With G0W0@ωB97X-D3(BJ)//ωB97X-D3(BJ), we obtain for gaseous RuCl3(OH) (name: trichloro(hydroxo)ruthenium) (remark: not checked against measurements) a binding energy of the occupied level numbered 7 from the HOMO, degenerate sets counted once of 13.2 eV, a binding energy of the occupied level numbered 8 from the HOMO, degenerate sets counted once of 13.2 eV, a binding energy of the occupied level numbered 9 from the HOMO, degenerate sets counted once of 14.0 eV, a binding energy of the occupied level numbered 10 from the HOMO, degenerate sets counted once of 14.4 eV, a binding energy of the occupied level numbered 11 from the HOMO, degenerate sets counted once of 14.9 eV and a binding energy of the occupied level numbered 12 from the HOMO, degenerate sets counted once of 15.0 eV.